First-principles data

[MACE-MPA-0 (machine-learned potential)] MoGe (space group P213), -1% biaxial strain in the (001) plane: E_strained − E_unstrained = 2.162 meV atom⁻¹, mean in-plane stress σ∥ (positive = tensile) = -2.324 GPa
[DFT-PBE] AgBiCl4, sheet, +1% uniaxial strain along a shortest lattice vector: E_strained − E_unstrained = 0.436 meV atom⁻¹, uniaxial membrane stress (negative in compression) = 0.249 N/m